Calculated properties

- tetragonal CdPtAl₅ (P4/mmm, No. 123): r²SCAN-L density of states within about 0.2 eV of the Fermi energy 0.391 states/eV per atom
- orthorhombic VGa (Cmcm, No. 63), (001) biaxial strain, ε∥ = +1.5%, ε⊥ = 0: GGA-PBEsol density of states within about 0.2 eV of the Fermi energy 0.617 states/eV per atom, mean Fermi speed 2.598 10⁵ m/s, energy relative to the unstrained structure 6.685 meV per atom, half-trace of the in-plane stress tensor (compression negative) 4.895 GPa
- ZrRuGa (P-62m): HSE density of states within about 0.2 eV of the Fermi energy 0.230 states/eV per atom
- PbSi6C (P3m1): v2-sregTM density of states within about 0.2 eV of the Fermi energy 0.227 states/eV per atom